DFT results

bare m-HfO$_{2}$($\bar{1}$11) surface, reaction Hf(OCH3)3* + CH3OH(g) → Hf(OCH3)4* + H* (on O) at a top Hf atom (originally bonded to 6 O), in-plane supercell area: 1.31 nm2 by ωB97M-V//r2SCAN+rVV10 (remark: not checked against measurements; a state may be metastable) -> energy change on ligand uptake -0.76 eV
fluorinated wurtzite ZnO(10$\bar{1}$0) with 11.9 F/nm², reaction Zn* + F* + Hacnac(g) → Zn(acnac)* + HF(g) (acnac = 4-iminopent-2-en-2-olate) at a top Zn atom (originally bonded to 4 F and 1 O), in-plane supercell area: 1.34 nm2 by rev-vdW-DF2//r2SCAN+rVV10 (remark: not checked against measurements; the surface is metastable, as it has a lower form) -> energy change on ligand uptake -0.37 eV
bare a-HfO$_{2}$ slab, reaction Hf(OCH3)3* + CH3OH(g) → Hf(OCH3)4* + H* (on O) at a top Hf atom (originally bonded to 5 O), in-plane supercell area: 1.19 nm2 by r2SCAN+rVV10 (remark: not checked against measurements; a state may be metastable; one patch of a glass that a learned potential made) -> energy change on ligand uptake -0.70 eV
am-Al$_{2}$O$_{3}$ with 7.2 F per nm² of surface, reaction Al(CH3)2* + F* + CH4(g) → Al(CH3)3* + HF(g) at a top Al atom (originally bonded to 2 O and 2 F), in-plane supercell area: 1.11 nm2 by r2SCAN+rVV10 (remark: not checked against measurements; a state may be metastable; one patch of a glass that a learned potential made; the surface is metastable, as it has a lower form) -> energy change on ligand uptake 3.37 eV
HfF$_{4}$(100) slab with one more HfF$_{4}$ unit, reaction Hf* + F* + HI(g) → HfI* + HF(g) at the added Hf atom (originally bonded to 6 F), in-plane supercell area: 1.52 nm2 by rev-vdW-DF2//r2SCAN+rVV10 (remark: not checked against measurements) -> energy change on ligand uptake 0.36 eV
HfF4(100), reaction Hf(NMe2)2* + F* + Ga(NMe2)3(g) → Hf(NMe2)3* + GaF(NMe2)2(g) at a top Hf atom (originally bonded to 6 F), 1.52 nm² cell by r2SCAN+rVV10 (remark: not checked against measurements; a state may be metastable) -> energy change on ligand uptake 1.38 eV
LaF3(0001), reaction La* + F* + SiBr4(g) → LaBr* + SiFBr3(g) at a top La atom (originally bonded to 9 F), 1.33 nm² cell by ωB97M-V//r2SCAN+rVV10 (remark: not checked against measurements) -> energy change on ligand uptake -0.83 eV
F-terminated β-Ga$_{2}$O$_{3}$(010) (11.6 F/nm²), reaction Ga* + F* + HCl(g) → GaCl* + HF(g) at a top Ga atom (originally bonded to 3 F and 2 O), in-plane supercell area: 1.37 nm2 by ωB97M-V//r2SCAN+rVV10 (remark: not checked against measurements; the surface is metastable, as it has a lower form) -> energy change on ligand uptake -0.39 eV
ScF3(100) at its fivefold site, reaction ScBr2* + F* + SiBr4(g) → ScBr3* + SiFBr3(g) at a top Sc atom (originally bonded to 5 F), 1.62 nm² cell by r2SCAN+rVV10 (remark: not checked against measurements; a state may be metastable) -> energy change on ligand uptake 0.03 eV
α-AlF$_{3}$, (11$\bar{2}$0) surface, reaction Al* + F* + Hhfac(g) → Al(hfac)* + HF(g) at a top Al atom (originally bonded to 5 F), in-plane supercell area: 1.39 nm2 by ωB97M-V//r2SCAN+rVV10 (remark: not checked against measurements) -> energy change on ligand uptake -1.32 eV
pristine bixbyite In$_{2}$O$_{3}$(111) surface, reaction InCl3* + N2H4(g) → InCl3(N2H4)* at a top In atom (originally bonded to 5 O), in-plane supercell area: 1.78 nm2 by ωB97M-V//r2SCAN+rVV10 (remark: not checked against measurements; a state may be metastable; the last uptake includes an O atom's return to its site) -> energy change on ligand uptake -1.12 eV
fluorinated anatase TiO$_{2}$(101), with 10.3 F per nm², reaction TiCl3* + F* + SiCl4(g) → TiCl4* + SiFCl3(g) at a top Ti atom (originally bonded to 4 O and 2 F), in-plane supercell area: 1.16 nm2 by HSE06-D3(BJ)//r2SCAN+rVV10 (remark: not checked against measurements; a state may be metastable) -> energy change on ligand uptake -0.29 eV